{"formula": "Sn3SSe3Te2", "sg": "P3m1, trigonal", "case": "at the lattice parameters of Zr3SSe3Te2", "xc": "r2SCAN+D3(BJ)", "electronic DOS in a window of about ±0.2 eV centered on the Fermi energy [states/eV per atom]": 0.220}
{"formula": "TiMoS4", "sg": "R3m, rhombohedral", "case": "at the lattice parameters of ZrMoS4", "xc": "r2SCAN+D3(BJ)", "electronic DOS in a window of about ±0.2 eV centered on the Fermi energy [states/eV per atom]": 0.411}
{"formula": "Pt2CuZn", "sg": "I4/mmm, tetragonal", "xc": "r2SCAN+SOC", "electronic DOS in a window of about ±0.2 eV centered on the Fermi energy [states/eV per atom]": 0.361, "mean Fermi velocity ⟨v_F⟩ [10⁵ m/s]": 7.448}
{"formula": "PtSe", "sg": "R3m, rhombohedral", "case": "ε_biax = +3% in the (0001) plane, all other strains zero", "xc": "r²SCAN", "electronic DOS in a window of about ±0.2 eV centered on the Fermi energy [states/eV per atom]": 0.488, "E_strain [meV atom⁻¹]": 28.20, "mean in-plane stress σ_∥ (positive = tensile) [GPa]": 7.102}
{"formula": "Ni5Al3", "sg": "Cmmm, orthorhombic", "case": "(100) biaxial strain, ε = +1%", "xc": "GGA-PBEsol", "electronic DOS in a window of about ±0.2 eV centered on the Fermi energy [states/eV per atom]": 0.509, "E_strain [meV atom⁻¹]": 1.425, "mean in-plane stress σ_∥ (positive = tensile) [GPa]": 1.573}
{"formula": "LaCu", "sg": "P6_3/mmc, hexagonal", "xc": "HSEsol", "electronic DOS in a window of about ±0.2 eV centered on the Fermi energy [states/eV per atom]": 0.950, "mean Fermi velocity ⟨v_F⟩ [10⁵ m/s]": 4.278}
{"formula": "Ni2CuAl", "sg": "I4/mmm", "case": "+1% biaxial strain in the (001) plane", "xc": "GGA-PBEsol", "electronic DOS in a window of about ±0.2 eV centered on the Fermi energy [states/eV per atom]": 0.317, "mean Fermi velocity ⟨v_F⟩ [10⁵ m/s]": 6.874}
{"formula": "Ta2Mo", "sg": "Cmcm, orthorhombic", "xc": "vdW-DF3-opt2", "electronic DOS in a window of about ±0.2 eV centered on the Fermi energy [states/eV per atom]": 0.822}